Simulation summary

At the HSE06 level, the Li_Mg–N_O center in MgO (Fm-3m, No. 225) (charge 0, spin 1, about C2v symmetry, nucleus: O with 5 Mg at 2.06 to 2.09 Å and 1 Li at 2.16 Å, 2.98 Å from the atom with the most spin, mean of 4 alike) shows a principal ¹⁷O hyperfine value (smallest in size) of 0.13 MHz, a principal ¹⁷O hyperfine value (middle in size) of 0.17 MHz, a principal ¹⁷O hyperfine value (largest in size) of -8.62 MHz and a core-polarization part of the isotropic ¹⁷O hyperfine coupling of 2.21 MHz.
At the HSE06 level, the N_O–Liᵢ center in baddeleyite-type HfO₂ (charge -1, spin 1/2, on the O site with 4 Hf at a mean 2.20 Å, about C1 symmetry, nucleus: O with 1 Li at 2.03 Å and 4 Hf at 2.14 to 2.30 Å, 3.93 Å from the atom with the most spin) (remark: this charge is never the stable one) shows a principal ¹⁷O hyperfine value (smallest in size) of -2.82 MHz, a principal ¹⁷O hyperfine value (middle in size) of -3.65 MHz, a principal ¹⁷O hyperfine value (largest in size) of -14.9 MHz and a core-polarization part of the isotropic ¹⁷O hyperfine coupling of 2.13 MHz.
At the HSE06 level, Mg on Zr's site next to a vacancy of O in monoclinic ZrO2 (P21/c) (charge -1, spin 1/2, on the O site with 3 Zr at a mean 2.09 Å, about C1 symmetry, nucleus: O with 4 Zr at 2.16 to 2.28 Å, 2.23 Å from the atom with the most spin) shows a principal ¹⁷O hyperfine value (smallest in size) of -5.44 MHz, a principal ¹⁷O hyperfine value (middle in size) of -5.52 MHz, a principal ¹⁷O hyperfine value (largest in size) of -9.94 MHz and a core-polarization part of the isotropic ¹⁷O hyperfine coupling of 0.84 MHz.
At the HSE06 level, the Ni_Ti defect in anatase (TiO₂) (charge -1, spin 1/2, about D2d symmetry, nucleus: O with 2 Ti at 1.86 to 1.93 Å and 1 Ni at 1.98 Å, 1.98 Å from the atom with the most spin, mean of 4 alike) shows a principal ¹⁷O hyperfine value (smallest in size) of -36.5 MHz, a principal ¹⁷O hyperfine value (middle in size) of -37.3 MHz, a principal ¹⁷O hyperfine value (largest in size) of -53.0 MHz and a core-polarization part of the isotropic ¹⁷O hyperfine coupling of 3.20 MHz.
According to HSE06, the N_O–Liᵢ center in quartz (SiO₂) (P3₂21, No. 154) (charge -1, spin 1/2, about C1 symmetry, nucleus: O with 2 Si at 1.60 to 1.74 Å and 1 Li at 1.85 Å, 1.74 Å from the atom with the most spin) (remark: this charge is never the stable one) has a principal ¹⁷O hyperfine value (smallest in size) of -159 MHz, a principal ¹⁷O hyperfine value (middle in size) of -161 MHz, a principal ¹⁷O hyperfine value (largest in size) of -201 MHz and a core-polarization part of the isotropic ¹⁷O hyperfine coupling of 7.99 MHz.
At the HSE06 level, the F_O–Hᵢ center in zircon-type HfSiO₄ (charge -1, spin 1/2, about C1 symmetry, nucleus: O with 1 Si at 1.65 Å and 2 Hf at 2.16 to 2.22 Å, 4.43 Å from the atom with the most spin) (remark: this charge is never the stable one) shows a principal ¹⁷O hyperfine value (smallest in size) of -8.89 MHz, a principal ¹⁷O hyperfine value (middle in size) of -9.03 MHz, a principal ¹⁷O hyperfine value (largest in size) of -10.1 MHz and a core-polarization part of the isotropic ¹⁷O hyperfine coupling of -0.11 MHz.
According to HSE06, the Mg_Hf–Ta_Hf center in HfZrO₄ (Pc, No. 7) (polar orthorhombic phase, Hf and Zr in alternate (001) planes, charge -2, spin 1/2, about C1 symmetry, nucleus: O with 1 Ta at 2.01 Å and 2 Zr at 2.07 to 2.15 Å, 2.01 Å from the atom with the most spin) has a principal ¹⁷O hyperfine value (smallest in size) of -2.14 MHz, a principal ¹⁷O hyperfine value (middle in size) of 4.86 MHz, a principal ¹⁷O hyperfine value (largest in size) of 6.57 MHz and a core-polarization part of the isotropic ¹⁷O hyperfine coupling of 0.07 MHz.
At the HSE06 level, the La_Al–Cuᵢ center in sapphire (Al₂O₃) (charge 0, spin 1/2, about C1 symmetry, nucleus: O with 4 Al at 1.87 to 2.09 Å, 3.32 Å from the atom with the most spin) (remark: this charge is never the stable one) shows a principal ¹⁷O hyperfine value (smallest in size) of -31.5 MHz, a principal ¹⁷O hyperfine value (middle in size) of -31.5 MHz, a principal ¹⁷O hyperfine value (largest in size) of -40.5 MHz and a core-polarization part of the isotropic ¹⁷O hyperfine coupling of 1.63 MHz.
At the HSE06 level, the F_O–V_O center in tetragonal GeO₂ (charge 0, spin 1/2, about C2v symmetry, nucleus: O with 3 Ge at 1.87 to 1.98 Å, 1.98 Å from the atom with the most spin, mean of 2 alike) shows a principal ¹⁷O hyperfine value (smallest in size) of -14.8 MHz, a principal ¹⁷O hyperfine value (middle in size) of -14.8 MHz, a principal ¹⁷O hyperfine value (largest in size) of -20.5 MHz and a core-polarization part of the isotropic ¹⁷O hyperfine coupling of 1.00 MHz.
According to HSE06, the Cr_Zn defect in wurtzite ZnO (charge +1, spin 3/2, about Cs symmetry, nucleus: O with 1 Cr at 1.91 Å and 3 Zn at 1.99 to 2.04 Å, 1.91 Å from the atom with the most spin, mean of 2 alike) has a principal ¹⁷O hyperfine value (smallest in size) of -4.10 MHz, a principal ¹⁷O hyperfine value (middle in size) of -8.61 MHz, a principal ¹⁷O hyperfine value (largest in size) of -13.9 MHz and a core-polarization part of the isotropic ¹⁷O hyperfine coupling of 1.35 MHz.
At the HSE06 level, Au on Sn's site in rutile SnO2 (P42/mnm) (charge 0, spin 1/2, about C2h symmetry, nucleus: O with 2 Sn at 2.01 to 2.02 Å and 1 Au at 2.20 Å, 2.2 Å from the atom with the most spin, mean of 2 alike) shows a principal ¹⁷O hyperfine value (smallest in size) of -67.7 MHz, a principal ¹⁷O hyperfine value (middle in size) of -68.6 MHz, a principal ¹⁷O hyperfine value (largest in size) of -174 MHz and a core-polarization part of the isotropic ¹⁷O hyperfine coupling of 29.2 MHz.
At the HSE06 level, the Al_In–Mg_In center in c-In₂O₃ (charge 0, spin 1/2, on the In site with 6 O at a mean 2.18 Å and the In site with 6 O at a mean 2.19 Å, about C1 symmetry, nucleus: O with 1 Al at 1.97 Å and 2 In at 2.26 to 2.35 Å, with the most spin) (remark: a lower, rearranged state exists) shows a principal ¹⁷O hyperfine value (smallest in size) of 69.8 MHz, a principal ¹⁷O hyperfine value (middle in size) of 71.2 MHz, a principal ¹⁷O hyperfine value (largest in size) of -280 MHz and a core-polarization part of the isotropic ¹⁷O hyperfine coupling of 101 MHz.